Calculated properties

Calculations on HfNiBi (F-43m) (+1.5% isotropic strain within the (110) plane) with PBEsol+DMFT yield a largest lasting moment of a d shell in the paramagnet of 0.022 μB, a largest instantaneous moment of a d shell of 0.973 μB and a mass enhancement of the quasiparticles of 1.054.
Calculations on TaV2N3 (R32) (in the unit cell of TaW2N3) with PBEsol+DMFT yield a largest lasting moment of a d shell in the paramagnet of 0.093 μB, a largest instantaneous moment of a d shell of 1.695 μB and a mass enhancement of the quasiparticles of 1.248.
With PBEsol+DMFT, we obtain for hcp Ru (P63/mmc) a largest lasting moment of a d shell in the paramagnet of 0.096 μB, a largest instantaneous moment of a d shell of 1.586 μB and a mass enhancement of the quasiparticles of 1.187.
Calculations on Mg4IrMn (I422) with PBEsol+DMFT yield a largest lasting moment of a d shell in the paramagnet of 3.402 μB and a largest instantaneous moment of a d shell of 3.518 μB.
Calculations on Co6Zn3SnPb2 (Immm) with PBEsol+DMFT yield a largest lasting moment of a d shell in the paramagnet of 0.327 μB, a largest instantaneous moment of a d shell of 1.376 μB and a mass enhancement of the quasiparticles of 1.738.
With PBEsol+DMFT, we obtain for Au2Pd2SnSb (I4mm) a largest lasting moment of a d shell in the paramagnet of 0.020 μB, a largest instantaneous moment of a d shell of 0.661 μB and a mass enhancement of the quasiparticles of 1.013.
Calculations on NiCuIn (F-43m) (in the unit cell of NiAuIn) with PBEsol+DMFT yield a largest lasting moment of a d shell in the paramagnet of 0.067 μB, a largest instantaneous moment of a d shell of 0.951 μB and a mass enhancement of the quasiparticles of 1.247.
Calculations on Cs2VMnF6 (Fm-3m) with PBEsol+DMFT yield a largest lasting moment of a d shell in the paramagnet of 4.930 μB and a largest instantaneous moment of a d shell of 4.937 μB.
Calculations on MgMn2Au3 (P4/mmm) with PBEsol+DMFT (remark: not the ground state) yield a largest lasting moment of a d shell in the paramagnet of 3.859 μB and a largest instantaneous moment of a d shell of 3.938 μB.
Calculations on LaScPd2Ga2 (P-3m1) with PBEsol+DMFT yield a largest lasting moment of a d shell in the paramagnet of 0.013 μB, a largest instantaneous moment of a d shell of 0.772 μB and a mass enhancement of the quasiparticles of 1.005.
With PBEsol+DMFT, we obtain for YNi2Al (P4/mmm) a largest lasting moment of a d shell in the paramagnet of 0.040 μB, a largest instantaneous moment of a d shell of 0.983 μB and a mass enhancement of the quasiparticles of 1.164.
Calculations on MnVCo6Si4 (C2/m) with PBEsol+DMFT yield a largest lasting moment of a d shell in the paramagnet of 3.246 μB and a largest instantaneous moment of a d shell of 3.455 μB.
With PBEsol+DMFT, we obtain for YCr2SiP (I4mm) (remark: not the ground state) a largest lasting moment of a d shell in the paramagnet of 1.671 μB and a largest instantaneous moment of a d shell of 2.549 μB.
With PBEsol+DMFT, we obtain for Li5CuO4 (C2/m) (-1.5% biaxial strain in the (100) plane) a largest lasting moment of a d shell in the paramagnet of 0.002 μB and a largest instantaneous moment of a d shell of 0.816 μB.
With PBEsol+DMFT, we obtain for CrB2 (P6_3/mmc) a largest lasting moment of a d shell in the paramagnet of 0.168 μB, a largest instantaneous moment of a d shell of 1.860 μB and a mass enhancement of the quasiparticles of 1.219.
Calculations on VCrNbC3 (C2) with PBEsol+DMFT yield a largest lasting moment of a d shell in the paramagnet of 0.882 μB, a largest instantaneous moment of a d shell of 2.079 μB and a mass enhancement of the quasiparticles of 1.618.
With PBEsol+DMFT, we obtain for MgCoGa (I4mm) a largest lasting moment of a d shell in the paramagnet of 0.364 μB, a largest instantaneous moment of a d shell of 1.365 μB and a mass enhancement of the quasiparticles of 1.702.
Calculations on SrRhCoAs2 (I-4m2) with PBEsol+DMFT yield a largest lasting moment of a d shell in the paramagnet of 0.363 μB, a largest instantaneous moment of a d shell of 1.477 μB and a mass enhancement of the quasiparticles of 1.337.
Calculations on V2MoTe6 (C2/m) with PBEsol+DMFT yield a largest lasting moment of a d shell in the paramagnet of 0.278 μB, a largest instantaneous moment of a d shell of 1.931 μB and a mass enhancement of the quasiparticles of 1.234.
Calculations on VCu3 (Pm-3m) with PBEsol+DMFT yield a largest lasting moment of a d shell in the paramagnet of 3.013 μB and a largest instantaneous moment of a d shell of 3.275 μB.
With PBEsol+DMFT, we obtain for Ni3Ga (Pm-3m) a largest lasting moment of a d shell in the paramagnet of 0.167 μB, a largest instantaneous moment of a d shell of 1.012 μB and a mass enhancement of the quasiparticles of 1.737.
Calculations on CrB-type NbB with PBEsol+DMFT yield a largest lasting moment of a d shell in the paramagnet of 0.000 μB, a largest instantaneous moment of a d shell of 1.683 μB and a mass enhancement of the quasiparticles of 1.067.
With PBEsol+DMFT, we obtain for CoZnSn2O6 (R3) a largest lasting moment of a d shell in the paramagnet of 2.872 μB and a largest instantaneous moment of a d shell of 2.896 μB.
Calculations on PdCuS2 (Pmna) with PBEsol+DMFT yield a largest lasting moment of a d shell in the paramagnet of 0.032 μB, a largest instantaneous moment of a d shell of 0.842 μB and a mass enhancement of the quasiparticles of 1.036.